TaNbWMo [I4/mmm]; WC (remark: doubtful: it includes the strain energy of another functional's geometry); mixing enthalpy with respect to P4/mmm Ta2WMo and P4/mmm Nb2WMo -0.585 meV atom⁻¹